First-principles data

WPtS3Te (P3m1), neutral sulfur-on-platinum antisite defect, periodic cell with 24 atoms | rev-vdW-DF2 | electronic DOS in a window of about ±0.4 eV centered on the Fermi energy: 0.380 states/eV per atom